third transition state for Ga–As bond cleavage in Ga(OH)₂(H₂O)-AsH₂ (GaAs cluster model) by HF in water, no further explicit waters, etchant at 1 mol/L, a path on which the metal first binds the new group; at this point: Ga-As breaks by ωB97M-V/SMD//B3LYP-D4 (remark: the vibrations don't confirm a saddle) => Ga-As WBO (bond to leaving group) 0.13, partial charge on the central Ga from IAO population analysis 1.39 e, leaving As atom charge (IAO) 0.15 e
the second intermediate in the aqueous oxidation of the Ga-As bond of Ga(OH)2(H2O)-AsH2 (a cluster model of GaAs) by H2O2, 1 further explicit water, etchant at 1 mol/L, multistep oxidation; at this point: with the bond whole and a new group other than water on the metal by ωB97M-V/SMD//B3LYP-D4 => Ga-As WBO (bond to leaving group) 0.66, partial charge on the central Ga from IAO population analysis 1.20 e, leaving As atom charge (IAO) 0.39 e
the first transition state in the aqueous oxidation of the Ga-As bond of Ga(OH)2(H2O)-AsH2 (a cluster model of GaAs) by H2O2, 3 further explicit waters, etchant at 1 mol/L, multistep oxidation; at this point: Ga-O forms, Ga-O breaks and 3 H transfers by ωB97M-V/SMD//B3LYP-D4 => Ga-As WBO (bond to leaving group) 0.95, partial charge on the central Ga from IAO population analysis 1.01 e, leaving As atom charge (IAO) -0.13 e, Wiberg bond index of the forming Ga–O bond 0.44